DFT results

We ran rev-vdW-DF2 on SrZn2N2 (space group P2/m) and found that its volume is 15.0 Å³/atom.